Compound	Symmetry	System	Method	Remark	Result
AlN	-	Li_{Al}-O_{N} complex, charge -1, atom: Li with 3 N at 1.98 to 2.01 Å and 1 O at 2.18 Å, part of the defect	r²SCAN ΔSCF	such values missed their lab check, which had only other elements	Li 1s core-level binding energy shift relative to substitutional Li on the Al site in charge state -2 1.10 eV; initial-state component of the Li 1s XPS chemical shift, referenced to lithium substituting for aluminum in the -2 charge state 1.01 eV; final-state contribution to the Li 1s core-level shift relative to Li on the Al site in charge state -2 0.09 eV
beta-Ga2O3	C2/m, No. 12	Li_{Ga}-N_{O} complex, charge +3, on the O site with 3 Ga at 1.84 to 1.94 Å and the Ga site with 4 O at 1.84 to 1.87 Å, atom: Li with 4 O at 1.73 to 1.96 Å, 2 Ga at 2.35 to 2.57 Å and 1 N at 2.36 Å, part of the defect	r²SCAN ΔSCF	such values missed their lab check, which had only other elements	Li 1s core-level binding energy shift relative to substitutional Li on the Ga site in charge state -2 2.49 eV; initial-state component of the Li 1s XPS chemical shift, referenced to lithium substituting for gallium in the -2 charge state 2.85 eV; final-state contribution to the Li 1s core-level shift relative to Li on the Ga site in charge state -2 -0.36 eV
ZnSe	-	Cl_{Se}-Li_{Zn} complex, charge 0, atom: Li with 1 Cl at 2.46 Å and 3 Se at 2.48 Å, part of the defect	r²SCAN ΔSCF	such values missed their lab check, which had only other elements	Li 1s core-level binding energy shift relative to substitutional Li on the Zn site in charge state -1 1.02 eV; initial-state component of the Li 1s XPS chemical shift, referenced to lithium substituting for zinc in the -1 charge state 0.82 eV; final-state contribution to the Li 1s core-level shift relative to Li on the Zn site in charge state -1 0.20 eV
GaN	-	Li_{Ga}-Sc_{Ga} complex, charge -2, atom: Li with 4 N at 2.01 to 2.05 Å, part of the defect	HSE06 ΔSCF on r²SCAN geometries	such values missed their lab check, which had only other elements	Li 1s core-level binding energy shift relative to substitutional Li on the Ga site in charge state -2 0.07 eV